Computed values

crystal & symmetry & functional & formation enthalpy [eV atom⁻¹] \\
\hline
CsSr2Cr2F11 & I4/mmm & r2SCAN+U & -3.5 \\